Computed values

Crystal & Case & Theory & Remark & Result \\
\hline
pristine Ru(0001) & Hf(NO3)4 adsorbed on a full inhibitor layer of acetylacetone (enol) (bound by Hacac → C5H7O2* + ½ H2; 2.5 per nm²), 1.57 nm² of surface per supercell & transition-state theory on r2SCAN+rVV10 & not checked against measurements; it binds more strongly between the inhibitors; the adsorbed precursor is ionized, so this holds only at about one per cell; with estimated vibrations & Arrhenius E_des for intact molecular desorption at 250 °C 0.91 eV; log10(ν_des / s⁻¹) for desorption of the intact molecule at 250 °C 17.7; common logarithm of k_des in s⁻¹ for the molecularly adsorbed species leaving intact at 150 °C 6.8; common logarithm of k_des in s⁻¹ for the molecularly adsorbed species leaving intact at 250 °C 8.9; common logarithm of k_des in s⁻¹ for the molecularly adsorbed species leaving intact at 350 °C 10.3 \\
β-Si3N4(0001) with 6.0 OH/nm² and 6.0 NH/nm² & Mo(C6H6)2 adsorbed, 1.50 nm² of surface per supercell & transition-state theory on ωB97M-V//r2SCAN+rVV10 & not checked against measurements; a structure isn't fully relaxed; the slab has a lower form & Arrhenius E_des for intact molecular desorption at 250 °C 0.66 eV; common logarithm of k_des in s⁻¹ for the molecularly adsorbed species leaving intact at 150 °C 8.7; common logarithm of k_des in s⁻¹ for the molecularly adsorbed species leaving intact at 250 °C 10.2; common logarithm of k_des in s⁻¹ for the molecularly adsorbed species leaving intact at 350 °C 11.2; common logarithm of k_des in s⁻¹ for the molecularly adsorbed species leaving intact at 450 °C 11.9 \\
SiOCH model surface of methylated a-SiO2 (2.8 Si-CH3/nm², 1.4 OH/nm²) & imidazole adsorbed, 1.45 nm² of surface per supercell & transition-state theory on r2SCAN+rVV10 & not checked against measurements; one patch of a glass that a learned potential made; the slab may have a lower form & Arrhenius E_des for intact molecular desorption at 250 °C 0.99 eV; log10(ν_des / s⁻¹) for desorption of the intact molecule at 250 °C 17.5; common logarithm of k_des in s⁻¹ for the molecularly adsorbed species leaving intact at 150 °C 5.8; common logarithm of k_des in s⁻¹ for the molecularly adsorbed species leaving intact at 250 °C 8.0; common logarithm of k_des in s⁻¹ for the molecularly adsorbed species leaving intact at 350 °C 9.5; common logarithm of k_des in s⁻¹ for the molecularly adsorbed species leaving intact at 450 °C 10.6 \\